DFT results

r²SCAN gives Al<sub>0.75</sub>Sc<sub>0.25</sub>N in the flat-layer P6_3/mmc-type hexagonal structure (planarity imposed), with Mg on 8.33% and Si on 8.33% of cation sites (zero pressure, one Al<sub>28</sub>Sc<sub>12</sub>Si<sub>4</sub>Mg<sub>4</sub>N<sub>48</sub> SQS) (remark: not checked against measurements) an a-axis length of 3.405 Å and a c-axis length of 4.258 Å.

PBEsol predicts that layered hexagonal (held flat) AlN with Mg on 8.33% of the cation sites and Ti on 8.33% of the cation sites (clamped to the wurtzite phase's (0001) plane at +1% biaxial strain, one quasi-random Al40Mg4Ti4N48 cell) (remark: not checked against measurements) has an a-axis length of 3.187 Å and a c-axis length of 4.354 Å.

PBEsol gives Y/P co-substituted anatase TiO<sub>2</sub> with 1 Y and 1 P on the Ti sublattice per 16 f.u. (zero-stress geometry in Pm, lowest-energy atomic arrangement found, directions of the perfect anatase cell, taking a ≤ b) (remark: not checked against measurements) a unit-cell dimension a of 3.703 Å, a b-axis lattice constant of 3.855 Å, a cell length c of 9.804 Å, a formula-unit volume of 34.98 Å3 and a maximum deviation of the cell angles from 90° of 0.1 °.

PBEsol predicts that zb-ZnO with 4.17% of the cations replaced by Li and 2.08% of the O sites left vacant for charge compensation (zero pressure, one Zn<sub>46</sub>Li<sub>2</sub>O<sub>47</sub> SQS) (remark: not checked against measurements) has an a-axis length of 4.552 Å.

PBEsol gives a (111)-stacked superlattice of perovskite-structured CaTiO<sub>3</sub> and CaHfO<sub>3</sub> (layers 1 and 1 cation planes thick, unstressed P21/c cell, pseudo-cubic axes ordered a ≤ b ≤ c) (remark: not checked against measurements) a unit-cell dimension a of 3.883 Å, a b-axis lattice constant of 3.896 Å, a cell length c of 3.896 Å, a formula-unit volume of 58.92 Å3, an average cation–anion–cation bond angle between linked octahedra of 149.4 ° and a maximum deviation of the cell angles from 90° of 1.6 °.

HSE06 gives wurtzite-type GaN with beryllium substituted on 4.17% and silicon on 4.17% of the cation sites (zero pressure, one Ga<sub>44</sub>Be<sub>2</sub>Si<sub>2</sub>N<sub>48</sub> SQS) (remark: not checked against measurements) an a-axis length of 3.160 Å and a c-axis length of 5.138 Å.

PBEsol predicts that the 8-formula-unit perovskite BaZrO<sub>3</sub> cell containing 2 Ga in place of Zr and 1 vacant O site (most favourable arrangement found, vanishing stress tensor, Amm2, pseudocubic setting with a ≤ b ≤ c) (remark: not checked against measurements) has a unit-cell dimension a of 4.114 Å, a b-axis lattice constant of 4.114 Å, a cell length c of 4.171 Å, a formula-unit volume of 70.61 Å3, an average cation–anion–cation bond angle between linked octahedra of 170.3 ° and a maximum deviation of the cell angles from 90° of 0.1 °.

r2SCAN+rVV10 gives wurtzite ZnS containing 41.7 at.% cadmium relative to total cations (zero pressure, one Zn<sub>28</sub>Cd<sub>20</sub>S<sub>48</sub> SQS) (remark: not checked against measurements) an a-axis length of 3.933 Å and a c-axis length of 6.439 Å.